| formula | system | theory | remark | result |
|---|---|---|---|---|
| amorphous TiO2 with 4.1 OH/nm² | reaction O-H* + Ru(PhEt)(Et-chd) → O-Ru(Et-chd)(PhEt·H)* (Ru(PhEt)(Et-chd) = (1-ethyl-1,4-cyclohexadiene)(ethylbenzene)ruthenium), 1.46 nm² cell | r²SCAN+rVV10 | this method missed its lab check on barriers; a higher saddle may lie on the way; a lower path may exist; one patch of a glass that a learned potential made; the saddle covers only part of the step | apparent barrier (transition state vs. separated reactants) -0.14 eV |
| methylated amorphous SiO2 (a model of SiOCH), with 2.8 Si-CH3 and 1.4 OH per nm² | reaction O-H* + RuCpEt(CO)2 → O-Ru(C5H5)(CO)2* + C2H6 (RuCpEt(CO)2 = dicarbonyl(cyclopentadienyl)(ethyl)ruthenium) at a full inhibitor layer of bis(dimethylamino)dimethylsilane (bound by SiMe2(NMe2)2 + H* → SiC4H12N* + C2H7N; 0.7 per nm²), 1.45 nm² cell | optB88-vdW//r²SCAN+rVV10 | not checked against measurements; an unconfirmed saddle; one patch of a glass that a learned potential made; the slab may have a lower form | apparent barrier (transition state vs. separated reactants) 1.31 eV; transition-state energy relative to the adsorbed state 2.19 eV; TS energy on the inhibited surface relative to that on the uninhibited surface, each at its best site 0.74 eV |